Ba$_{8}$IrPdPt$_{2}$ (Cmmm), 193Ir Mössbauer spectrum | DFT-r2SCAN | iridium quadrupole splitting Δ -0.70 mm/s | main component V$_{zz}$ of the EFG tensor at Ir -4.18 ×10²¹ V/m² | asymmetry parameter of the electric field gradient at Ir 0.74
CuH$_{4}$O$_{12}$S$_{2}$Tb$_{2}$ (P2$_{1}$/c), calculated at 300 K | DFT-r2SCAN | phononic part of the thermal conductivity 2.5 W/(m K) | lattice thermal conductivity κ$_{l}$ in the absence of isotopic disorder 2.5 W/(m K) | C$_{v}$-weighted anharmonic phonon linewidth as % of frequency 2.1
Ba$_{2}$LiN$_{4}$Re (P2$_{1}$/m), interstitial Ba (Ba$_{i}$), at the chemical potential limit most favorable to the defect | r2SCAN with HSE06 band edges (remark: further charges may be stable) | defect formation energy at mid-gap 0.94 eV
MnSeTe$_{4}$Zn$_{4}$ (I$\bar{4}$) | r2SCAN+rVV10 | per-axis rms displacement of Zn atoms from equilibrium at 0 K 0.050 angstrom | per-axis rms displacement of Mn atoms from equilibrium at 0 K 0.051 angstrom | per-axis rms displacement of Te atoms from equilibrium at 0 K 0.040 angstrom | per-axis rms displacement of Se atoms from equilibrium at 0 K 0.043 angstrom